First-principles data

* NaSr3Gd(PO4)3F (space group P-3): HSE06 electronic permittivity 2.68, refractive index 1.64, birefringence 0.027, reflectance below the gap 0.058, electronic polarisability 24.2 Å³ per formula unit
* CuPSe4 (space group C2/c): HSE06 electronic permittivity 7.87, refractive index 2.81, birefringence 1.107, reflectance below the gap 0.225, electronic polarisability 26.9 Å³ per formula unit
* rhombohedral AuGaO2 (gold gallium oxide) (space group R-3m): HSE06 electronic permittivity 6.68, refractive index 2.58, birefringence 0.442, reflectance below the gap 0.195, electronic polarisability 7.52 Å³ per formula unit
* triclinic CrLa2O2Se2 (space group P-1): HSE06 electronic permittivity 6.26, refractive index 2.50, birefringence 0.227, reflectance below the gap 0.184, electronic polarisability 21.5 Å³ per formula unit
* BaAu2SiSeS3 (space group P1): HSE06 electronic permittivity 5.80, refractive index 2.41, birefringence 0.209, reflectance below the gap 0.171, electronic polarisability 29.1 Å³ per formula unit
* triclinic SrCaCoP2O8 (space group P-1): HSE06 electronic permittivity 2.81, refractive index 1.68, birefringence 0.036, reflectance below the gap 0.064, electronic polarisability 14.7 Å³ per formula unit
* monoclinic Ag3FeAs2O8 (space group C2/m): r2SCAN+U and HSE06 (remark: has imaginary modes) electronic permittivity 4.14, refractive index 2.03, birefringence 0.034, reflectance below the gap 0.116, electronic polarisability 21.9 Å³ per formula unit, highest polar longitudinal frequency 884 cm-1
* monoclinic V5O12 (vanadium oxide) (space group C2): HSE06 electronic permittivity 4.29, refractive index 2.07, birefringence 0.190, reflectance below the gap 0.122, electronic polarisability 29.6 Å³ per formula unit
* triclinic CuAg2PO4 (space group P1): HSE06 electronic permittivity 4.03, refractive index 2.01, birefringence 0.095, reflectance below the gap 0.112, electronic polarisability 12.2 Å³ per formula unit
* monoclinic Sr2InMoO6 (strontium indium molybdenum oxide) (space group P2_1/c): r2SCAN+U and HSE06 electronic permittivity 4.44, ionic permittivity 18.1, refractive index 2.11, birefringence 0.014, reflectance below the gap 0.127, electronic polarisability 16.9 Å³ per formula unit
* monoclinic GdBiO4 (gadolinium bismuth oxide) (space group C2/c): HSE06 electronic permittivity 4.86, refractive index 2.21, birefringence 0.167, reflectance below the gap 0.141, electronic polarisability 10.9 Å³ per formula unit
* orthorhombic Mg2PO4Cl (space group Pna2_1): r²SCAN electronic permittivity 2.64, ionic permittivity 4.23, refractive index 1.62, birefringence 0.014, reflectance below the gap 0.057, electronic polarisability 8.79 Å³ per formula unit
* LiMnAsO4 (space group Pnma): r2SCAN+U and HSE06 electronic permittivity 3.07, ionic permittivity 6.06, refractive index 1.75, birefringence 0.015, reflectance below the gap 0.075, electronic polarisability 7.93 Å³ per formula unit
* K2Na3P3O10 (space group C2/c): HSE06 electronic permittivity 2.21, refractive index 1.49, birefringence 0.021, reflectance below the gap 0.038, electronic polarisability 17.4 Å³ per formula unit
* triclinic HfTiO4 (hafnium titanium oxide) (space group P-1): r²SCAN electronic permittivity 5.32, ionic permittivity 19.0, refractive index 2.31, birefringence 0.136, reflectance below the gap 0.156, electronic polarisability 9.17 Å³ per formula unit [experimental value: HfTiO4 (orthorhombic, Pbcn): refractive index 2.2 (film, at 550 nm, annealed, XPS Hf:Ti 0.38:0.62)]
* Li4P2O8·4H2O (space group P21/c): HSE06 electronic permittivity 2.23, refractive index 1.49, birefringence 0.041, reflectance below the gap 0.039, electronic polarisability 16.8 Å³ per formula unit